DFT results

crystal  space group  case  theory  remark  result
SrPt3O4  #223  -  PBE+rVV10L  -  density of states within about 0.4 eV of the Fermi level 0.228 states/eV per atom
CoNiSi2  #26  -  DFT (LDA)  -  density of states within about 0.4 eV of the Fermi level 0.344 states/eV per atom
ThWB4  #65  -  DFT-PBEsol  -  density of states within about 0.4 eV of the Fermi level 0.304 states/eV per atom
HfTa4NbC6  P2/m  O substituting for C (site 1 of 4), 1 in 12  DFT (r2SCAN)  -  density of states within about 0.4 eV of the Fermi level 0.273 states/eV per atom
theta-Al2Cu  -  substitutional Pd impurity at the Cu site, sublattice concentration 1/8  SCAN  -  density of states within about 0.4 eV of the Fermi level 0.344 states/eV per atom
CuPt-ordered InAs0.5Sb0.5  -  substitutional Si impurity at the Sb site, sublattice concentration 1/7  DFT-PBE  -  density of states within about 0.4 eV of the Fermi level 0.152 states/eV per atom
EuGe2-type CaSi2  P-3m1  -  DFT-PBEsol  -  density of states within about 0.4 eV of the Fermi level 0.195 states/eV per atom
TiAl  #187  neutral vacancy on the Al sublattice, 36 atoms per supercell  revTPSS  -  density of states within about 0.4 eV of the Fermi level 1.079 states/eV per atom
Sc6CdIn  #187  substitutional Zr impurity at the Sc site (site 2 of 2), sublattice concentration 1/18  DFT (r2SCAN)  doubtful: the average over energy may be far from the value at the Fermi level itself, and can even change the other way  density of states within about 0.4 eV of the Fermi level 1.249 states/eV per atom
ZnSiBi2  I-42d  -  PW91  -  density of states within about 0.4 eV of the Fermi level 0.090 states/eV per atom
orthorhombic OsB2  Pmmn  neutral H interstitial, 24-atom cell  DFT-PBE  -  density of states within about 0.4 eV of the Fermi level 0.238 states/eV per atom
Y2AsBr3  #123  -  rSCAN  -  density of states within about 0.4 eV of the Fermi level 0.210 states/eV per atom
Sc5Ta5Ge6  Pm  Bi substituting for Ge (site 3 of 6), 16.7% Bi  DFT (r2SCAN)  -  density of states within about 0.4 eV of the Fermi level 0.634 states/eV per atom
TiMoWNiGe8  Pm  -  DFT-PBEsol  -  density of states within about 0.4 eV of the Fermi level 0.345 states/eV per atom; energy of mixing from TiMo2NiGe8 and TiW2NiGe8 in the Pm structure 0.422 meV/atom
HfTiCo3GeSi3  #6  -  DFT-PBE  -  density of states within about 0.4 eV of the Fermi level 0.675 states/eV per atom
CaCu5-type LaCu5  -  -  DFT (r2SCAN)  -  density of states within about 0.4 eV of the Fermi level 0.593 states/eV per atom
SnPtSSe3  #156  neutral Li interstitial defect, 24 atoms per supercell  DFT (r2SCAN)  -  density of states within about 0.4 eV of the Fermi level 0.187 states/eV per atom
alpha-Ta2C  #164  substitutional W impurity at the Ta site, sublattice concentration 1/18  DFT (r2SCAN)  -  density of states within about 0.4 eV of the Fermi level 0.255 states/eV per atom
Sn6Ge3Si5  #1  substitutional Bi impurity at the Sn site (site 5 of 6), sublattice concentration 1/12  DFT (r2SCAN)  doubtful  density of states within about 0.4 eV of the Fermi level 0.143 states/eV per atom
LaAgSb2  #129  substitutional Bi impurity at the Sb site (4-fold site), x_Bi = 6.25%  DFT (r2SCAN)  -  density of states within about 0.4 eV of the Fermi level 0.264 states/eV per atom
YTiGe  #129  neutral vacancy on the Ti sublattice, 24 atoms per supercell  DFT (r2SCAN)  -  density of states within about 0.4 eV of the Fermi level 1.030 states/eV per atom
Ta2VN3  #143  substitutional Ti impurity at the Ta site (site 2 of 4), x_Ti = 8.33%  DFT-PBE  -  density of states within about 0.4 eV of the Fermi level 0.173 states/eV per atom
Hf2Ge  #140  -  DFT (LDA)  -  density of states within about 0.4 eV of the Fermi level 0.465 states/eV per atom
RhPb2  #140  neutral Pb antisite on the Rh site, 24 atoms per supercell  DFT (r2SCAN)  -  density of states within about 0.4 eV of the Fermi level 0.542 states/eV per atom
VTiCN  #160  substitutional O impurity at the N site, x_O = 25%  DFT-PBE  -  density of states within about 0.4 eV of the Fermi level 0.363 states/eV per atom
HgSiN2  R3m  Ge substituting for Si, 1 in 7  DFT-PBEsol  doubtful: the average over energy may be far from the value at the Fermi level itself, and can even change the other way  density of states within about 0.4 eV of the Fermi level 0.113 states/eV per atom
Ru3Pt  #25  -  DFT (r2SCAN)  -  density of states within about 0.4 eV of the Fermi level 1.060 states/eV per atom
VWN2  Pmm2  Nb substituting for V, 1 in 8  DFT-PBEsol  -  density of states within about 0.4 eV of the Fermi level 0.438 states/eV per atom
L12 Pt3Fe  -  -  DFT (LDA)  doubtful  density of states within about 0.4 eV of the Fermi level 1.106 states/eV per atom; spin polarisation near the Fermi level -35.03 %
NbSSe  -  Br substituting for Se in a sheet, 14.3% Br  DFT-PBEsol  doubtful  density of states within about 0.4 eV of the Fermi level 0.636 states/eV per atom
Ti2WMoSi4  #25  substitutional Sb impurity at the Si site (next to 2 Mo, 6 Si, 3 Ti and 1 W), x_Sb = 25%  LAK  -  density of states within about 0.4 eV of the Fermi level 0.517 states/eV per atom
Ti6SeS5  #187  substitutional Te impurity at the S site (site 2 of 3), x_Te = 20%  DFT (LDA)  doubtful: the average over energy may be far from the value at the Fermi level itself, and can even change the other way  density of states within about 0.4 eV of the Fermi level 0.640 states/eV per atom